Computed values

Calculations on hexagonal Sc10Ge3Sb3 (P-62m) with r2SCAN yield a γ (most stable face and termination) of 0.68 J/m^2 and a work function ϕ of the energetically favoured termination of the easiest-to-form crystal face of 3.92 eV.